| Compound | Case | Theory | Remark | Result |
|---|---|---|---|---|
| amorphous InGaZnO4 (cooled at 3 K/ps) | O atom (bonded to 3 In and 1 Zn at 2.01 to 2.18 Å), defect-free, quenched sample 1 | r²SCAN with semicore states | such values missed their lab check; a learned potential made the glass | ¹⁷O quadrupolar coupling constant C_Q -2.27 MHz |
| amorphous In-Ga-Zn oxide (In:Ga:Zn = 2:1:1) | O atom (bonded to 2 In and 2 Ga; 3.65 Å from the defect) at an O vacancy holding one H (charge -1; as H on metal; the missing O was bonded to 2 In and 1 Ga; nearest metals In at 1.9 Å, Ga at 2.1 Å, In at 2.3 Å, Zn at 2.7 Å and Zn at 3.2 Å) | HSE06 on r²SCAN geometries | such values missed their lab check; a learned potential made the glass; it may ionize in a larger cell; metals trap two of the electrons, and in HSE06 such forms are almost never as stable as charge +1 | ¹⁷O quadrupolar coupling constant C_Q -2.82 MHz |
| amorphous In-Ga-Zn oxide (In:Ga:Zn = 4:1:1) | O atom (bonded to 1 In and 2 Zn; 3.17 Å from the defect) at interstitial H (charge -1; as H on metal; nearest metals Zn at 1.7 Å, In at 2.1 Å, Ga at 2.2 Å, In at 3.2 Å and In at 3.7 Å) | HSE06 on r²SCAN geometries | such values missed their lab check; a learned potential made the glass; usually not the lowest form at this charge; includes a lasting rearrangement of the glass | ¹⁷O quadrupolar coupling constant C_Q 3.74 MHz |
| am-In$_{2}$O$_{3}$ | O atom (bonded to 4 In; 3.14 Å from the defect) at interstitial H (charge -1; as a hydroxyl; nearest metals In at 2.2 Å, In at 2.4 Å, In at 2.5 Å, In at 3.0 Å and In at 3.4 Å) | LAK on r²SCAN geometries | such values missed their lab check; a learned potential made the glass; it may ionize in a larger cell; metals trap two of the electrons, and in HSE06 such forms are almost never as stable as charge +1 | ¹⁷O quadrupolar coupling constant C_Q -3.15 MHz |
| am-Ga$_{2}$O$_{3}$ | O atom (bonded to 4 Ga; to 3 Ga without the defect; 3.07 Å from the defect) at an O vacancy holding one H (charge -1; as H on metal; the missing O was bonded to 3 Ga; nearest metals Ga at 1.1 Å, Ga at 1.6 Å, Ga at 2.5 Å, Ga at 3.1 Å and Ga at 3.4 Å) | LAK on r²SCAN geometries | such values missed their lab check; a learned potential made the glass; metals trap two of the electrons, and in HSE06 such forms are almost never as stable as charge +1 | ¹⁷O quadrupolar coupling constant C_Q -2.21 MHz |
| amorphous Ga-Zn oxide (Ga:Zn = 1:2) | O atom (bonded to 2 Ga and 2 Zn; 3.89 Å from the defect) at interstitial H (charge +1; as a hydroxyl; nearest metals Ga at 2.4 Å, Zn at 2.4 Å, Zn at 2.4 Å, Zn at 2.7 Å and Zn at 2.9 Å) | r2SCAN meta-GGA | such values missed their lab check; a learned potential made the glass; includes a lasting rearrangement of the glass | ¹⁷O quadrupolar coupling constant C_Q -0.57 MHz; η (EFG) 0.57 |